compound	symmetry	system	method	remark	result
rhombohedral indium triphosphide	No. 166	r2SCAN structure	LAK + Boltzmann transport with a constant mean free path	not checked against measurements; its Fermi surface is small, so slight doping could change this greatly	orbital magnetoresistance with the field perpendicular to the current (three-axis average, field × mean free path = 100 T nm) 1.9 %; orbital magnetoresistance with the field perpendicular to the current (three-axis average, field × mean free path = 1000 T nm) 110 %; ordinary (orbital) longitudinal magnetoresistance averaged over three axes at a field–mean-free-path product of 100 T nm 0.28 %; ordinary (orbital) longitudinal magnetoresistance averaged over three axes at a field–mean-free-path product of 1000 T nm 2.7 %
a-GaZnO (Ga:Zn = 2:1)	-	Ga atom (neighbours O at 1.82, 1.84, 1.86 and 1.90 Å; nearest metal Zn at 2.82 Å; 3.23 Å from the defect) at an O vacancy (charge +1; the missing O was bonded to 2 Ga and 1 Zn; nearest metals Zn at 1.6 Å, Ga at 1.7 Å, Ga at 2.7 Å, Ga at 3.2 Å and Ga at 3.5 Å)	LAK on r²SCAN geometries	a learned potential made the glass; this form is never the stable one in HSE06	s-like net spin within the atom's PAW radius -0.002 electrons; p-orbital spin population in the atom's PAW sphere -0.002 electrons; net spin of d character in the atom's projector augmented-wave sphere 0.000 electrons
diamond cubic Si	Fd-3m	Sn on Si's site next to interstitial N, in its lowest form at each charge	r²SCAN	-	(+1/0) level relative to the valence band maximum 0.36 eV; ∂(ε(+1/0) − E_VBM)/∂P -6 meV/GPa; pressure coefficient of the energy separation from the (+1/0) level up to the CBM -12 meV/GPa
amorphous HfO2 between Ti3AlC(001) electrodes	-	Ti atom (bonded to 1 O at 1.99 Å, 1 C at 2.10 Å and 3 Al at 2.75 to 3.11 Å; in the electrode's outer plane) in a stack	LAK ΔSCF on r²SCAN geometries	atoms' shifts narrowly missed their lab check; one small model of the interface; the stack's own moments are left out	titanium 2p3/2 photoelectron binding energy Eb below the Fermi level, calibrated to one experimental reference line 454.74 eV; Ti 2p binding energy shift relative to the average peak position in the electrode interior 0.57 eV
F on O's site in amorphous Ga-Zn oxide (Ga:Zn = 5:1)	-	at an O site originally bonded to Ga at 1.87 Å, Ga at 1.93 Å, Ga at 1.95 Å	HISS	a learned potential made the glass; not checked against measurements; one site in one model; includes a lasting rearrangement of the glass	(+1/-1) level's depth below the conduction band minimum 0.32 eV
monoclinic zirconia	No. 14	Zr self-interstitial (Zr_i), charge +1, spin 1/2, about C1 symmetry, nucleus: Zr with 7 O at 2.13 to 2.44 Å and 2 Zr at 2.57 to 2.76 Å, part of the defect and with the most spin	HSE06	hardly checked against measurements for such a metal; much of the isotropic part may be the PAW potential's error; the isotropic part is numerically unsure by about 3 MHz; the orbital term is left out, and may be large; the isotropic part lacks core polarization	A(⁹¹Zr) principal value (smallest in magnitude) -16.3 MHz; ⁹¹Zr principal hyperfine coupling constant of intermediate magnitude -20.7 MHz; largest-magnitude principal value of the ⁹¹Zr hyperfine tensor -73.7 MHz
amorphous InGaZnO4 (cooled at 3 K/ps)	-	O atom (bonded to 1 In, 2 Ga and 1 Zn; 3.53 Å from the defect) at interstitial H (charge -1; as a hydroxyl; nearest metals Ga at 2.4 Å, Ga at 2.5 Å, Zn at 2.5 Å, Ga at 2.8 Å and In at 2.8 Å)	r²SCAN	such values missed their lab check; a learned potential made the glass; the structure isn't a minimum in HSE06; metals trap two of the electrons, and in HSE06 such forms are almost never as stable as charge +1; includes a lasting rearrangement of the glass	¹⁷O C_Q -4.19 MHz; quadrupole asymmetry parameter η 0.80
wet-etch step in which aqueous HF2⁻ breaks the Ge-Si bond of the SiGe cluster model GeH(SiH3)F-SiH3	-	3 further explicit waters, etchant at 1 mol/L, an alternative to the lowest path found, associative path	ωB97M-V/C-PCM//B3LYP-D4	this method missed its lab check; ωB97M-V's barriers for Ge and SiGe are far above those from measured etch rates	largest free energy barrier at 25 °C measured from the reactants or any preceding minimum 145.9 kJ/mol
the aqueous cleavage of the Ge-O bond of Ge(OH)F2-OGe(OH)3 (a cluster model of GeO2) by acid hydrolysis with H3O⁺	-	3 further explicit waters, etchant at 1 mol/L, associative path	LC-ωPBE-D3(BJ)/SMD//B3LYP-D4	this method missed its lab check; probably too high, as the hydronium must stay beside the bond	ΔG(TS4) vs. separated reactants (Ge-O breaks, H transfer, 25 °C) 53.0 kJ/mol; ΔG of the product complex vs. separated reactants (25 °C) 33.1 kJ/mol
loss of F⁻ from AlF2 on gas-phase electron attachment to leave neutral AlF	-	-	ωB97M-V//ωB97X-D3(BJ)	not checked against measurements	thermochemical threshold at 0 K 0.97 eV
α-cristobalite SiO2(101) surface with 2.4 OSi(CH3)3 and 2.4 OH groups per nm²	-	O atom (in C3H6O; bonded to C, and to Si of the surface) of reacted acetone (turned into C4H9O (with CH3 from the slab, on Si)), coverage 0.61 per nm²	r²SCAN+rVV10	one of several forms of this termination; other products may be lower	r(O-C) 1.44 angstrom; adsorbate–substrate bond distance d(O–Si) 1.63 angstrom; z coordinate relative to the highest non-hydrogen atom of the slab without adsorbate -0.6 angstrom
β-Si3N4(0001) with 6.0 NH2 and 6.0 NH per nm²	-	etch step (*N)2(*NH)SiH + HF(g) → (*N)2(*NH)SiF + H2(g) (HF replacing H), 1.50 nm² cell	HSE06-D3(BJ)//r²SCAN+rVV10	-	E_LUMO of the reacted slab (E_vac = 0, any gas product removed) -0.73 eV
gas-phase reaction HfCl2(OiPr)2 → HfCl(OiPr)2 + Cl	-	-	a collision-limit estimate on CCSD(T)//PBE0-D3(BJ)	not checked against measurements	upper limit of log10 k∞ (k∞ in s⁻¹) at 200 °C -39.9; upper limit of log10 k∞ (k∞ in s⁻¹) at 300 °C -30.0; upper limit of log10 k∞ (k∞ in s⁻¹) at 400 °C -23.0
reaction H2* → 2 H* on Ru(0001) precovered with 1.3 dmbd per nm²	-	1.59 nm² cell, dmbd: 2,3-dimethylbutadiene	rev-vdW-DF2	this method missed its lab check on clean surfaces' barriers; the clean surface's cell may differ in width	difference in gas-referenced transition-state energy between the covered and clean surfaces (covered − clean) 0.03 eV
gaseous InMe2Br	-	name: bromodimethylindium	ωB97M-V//ωB97X-D3(BJ)	not checked against measurements	ionization energy without geometry relaxation 9.53 eV; first adiabatic ionization energy 8.86 eV; adiabatic electron affinity 0.88 eV; vertical electron detachment energy of the anion 1.80 eV
clean strained-Si (001) surface (2×1, −3.0% in-plane strain)	-	neutral Ge atom on Si's site, 2.22 nm² cell	RPBE//r²SCAN+rVV10	r2SCAN+rVV10 missed its lab check	segregation energy from layer 9 to the surface layer, negative if favorable -0.47 eV; ΔE(9→2), negative when favorable -0.04 eV; E_seg(9→3), inter-row site, negative = favourable -0.05 eV; ΔE_seg (L9 → L3, sub-dimer-row site), <0 favourable 0.01 eV; ΔE(9→4) between dimer rows, negative when favorable -0.05 eV; segregation energy from layer 9 to layer 4 (beneath a dimer row), negative if favorable 0.02 eV